1. the reaction cyclo[CH2CH2CHCHCH2CHCHCH]* → cyclo[CH2CHCHCH2CHCHCHCH]* + H* on Al/Cu-terminated θ-CuAl2(101): r2SCAN+rVV10//rev-vdW-DF2 (remark: the same calculation in rev-vdW-DF2 missed its lab check) forward activation barrier from the adsorbed reactant 1.14 eV